{"compound": "In6GaAs5Sb2", "space_group": "Cm", "system": "Al substituting for In (site 1 of 6), 1 in 18", "method": "rev-vdW-DF2", "calculated energy of the lowest unoccupied state relative to the highest occupied state [eV]": 0.000}
{"compound": "Ga7P2As2Sb3", "space_group": "#8", "system": "neutral Sb on the P site (Sb_P) (site 2 of 2), supercell of 28 atoms", "method": "PBEsol", "remark": "doubtful: it relaxed to a cell whose proportions differ from the given one's by over 8%", "calculated energy of the lowest unoccupied state relative to the highest occupied state [eV]": 0.000}
{"compound": "CdSnCl6", "space_group": "#148", "system": "neutral Cd self-interstitial (Cd_i), supercell of 32 atoms", "method": "DD-r²SCANH", "calculated energy of the lowest unoccupied state relative to the highest occupied state [eV]": 2.660}
{"compound": "Ge", "space_group": "P-3m1", "system": "Ta substituting for Ge, 1 in 36", "method": "HSE06", "remark": "doubtful: the k-mesh, or the interpolation on it, may be too coarse", "calculated energy of the lowest unoccupied state relative to the highest occupied state [eV]": 0.197, "net spin magnetic moment per cell [Bohr magnetons]": 3, "maximum site-projected spin moment [Bohr magnetons]": 1.061}
{"compound": "CuZn2P2O8", "space_group": "#2", "system": "Mg substitutional on Zn (Mg_Zn), 1 in every 4 substituted", "method": "HSE06", "calculated energy of the lowest unoccupied state relative to the highest occupied state [eV]": 3.983, "net spin magnetic moment per cell [Bohr magnetons]": 2, "maximum site-projected spin moment [Bohr magnetons]": 0.776}
{"compound": "Ba3Al2Sn3", "space_group": "#11", "system": "neutral missing Ba atom (V_Ba) (12-fold site), supercell of 32 atoms", "method": "PBE0", "calculated energy of the lowest unoccupied state relative to the highest occupied state [eV]": 0.000, "net spin magnetic moment per cell [Bohr magnetons]": 0.000, "maximum site-projected spin moment [Bohr magnetons]": 0.033}
{"compound": "PtCuPS2", "space_group": "Cmc21", "system": "Co substituting for Pt, 1 in 6", "method": "PBEsol", "calculated energy of the lowest unoccupied state relative to the highest occupied state [eV]": 0.000}
{"compound": "Mg2MnCl6", "system": "S substitutional on Cl (S_Cl) (next to 1 Mg and 2 Mn) in a sheet, 1 in every 18 substituted", "method": "r²SCAN", "remark": "doubtful", "calculated energy of the lowest unoccupied state relative to the highest occupied state [eV]": 0.000}